First-principles data

CrGe2S3 in Immm (+2.4% uniaxial strain along [001]) was studied in SevenNet-l3i5 (machine-learned potential) (remark: doubtful: it relaxed to a cell whose proportions differ from the given one's by over 8%), where its energy relative to the unstrained cell equals 0.908 meV/atom and its uniaxial stress, positive in tension equals 0.658 GPa.

Within SevenNet-l3i5 (machine-learned potential), Co5Cu3 in P-6m2 (+2.4% biaxial strain in the (0001) plane, other dimensions held) is found to have an energy relative to the unstrained cell of 16.52 meV/atom and a mean in-plane stress, positive in tension of 9.522 GPa.

B2 ScRu in Pm-3m (+1.5% biaxial strain in the (001) plane, other dimensions held) was studied in CHGNet 0.3.0 (machine-learned potential), where its energy relative to the unstrained cell equals 8.405 meV/atom and its mean in-plane stress, positive in tension equals 4.897 GPa.

Within PBE, GaB5P6 in #8 (under biaxial strain of -0.75% in the (001) plane) is found to have an energy relative to the unstrained cell of 1.832 meV/atom and a mean in-plane stress, positive in tension of -2.920 GPa.

ScTaGe4 in F222 (+1.6% uniaxial strain along [100]) was studied in PET-OMat-S (machine-learned potential), where its energy relative to the unstrained cell equals 2.606 meV/atom and its uniaxial stress, positive in tension equals 2.950 GPa.

Within SevenNet-l3i5 (machine-learned potential), CoPd3Ni2 in C2/m (-1.5% uniaxial strain along [001]) is found to have an energy relative to the unstrained cell of 1.431 meV/atom and a uniaxial stress, positive in tension of -2.227 GPa.

AlGa6P7 in #160 (ε_[11-20] = +2%, uniaxial) was studied in PET-OMat-S+D3(BJ) (machine-learned potential), where its energy relative to the unstrained cell equals 3.183 meV/atom and its uniaxial stress, positive in tension equals 2.465 GPa.

NiFe5 in #12 (ε_[010] = +1.2%, uniaxial) was studied in MEAM (force field), where its energy relative to the unstrained cell equals 0.443 meV/atom and its uniaxial stress, positive in tension equals 0.993 GPa.

Within PET-OMat-S (machine-learned potential), Al2NiO4 in #227 (ε_[110] = -1.5%, uniaxial) is found to have an energy relative to the unstrained cell of 1.580 meV/atom and a uniaxial stress, positive in tension of -3.484 GPa.

Within PET-OMAD-S (machine-learned potential), Al2PAs in #156 (uniaxially strained by +3% along [0001], zero transverse strain) is found to have an energy relative to the unstrained cell of 8.528 meV/atom and a uniaxial stress, positive in tension of 4.123 GPa.

GeSi2N4 in Pm (-1.2% biaxial strain in the (100) plane) was studied in LDA, where its energy relative to the unstrained cell equals 4.393 meV/atom and its mean in-plane stress, positive in tension equals -5.277 GPa.

4H-SiC (under biaxial strain of -2.4% in the (0001) plane) was studied in EDIP (force field), where its energy relative to the unstrained cell equals 19.71 meV/atom and its mean in-plane stress, positive in tension equals -13.07 GPa.